Simulation summary

DFT (r2SCAN) run on Ba11Ir4O24 (space group I41/a) finished: D_calc = 7.02 g/cc, ΔE vs. competing phases = -21 meV atom⁻¹, cohesive energy Ec = 5.23 eV atom⁻¹
DFT (r2SCAN) run on Na2TeO3 (space group P-3), no spin finished: D_calc = 4.05 g/cc, cohesive energy Ec = 3.74 eV atom⁻¹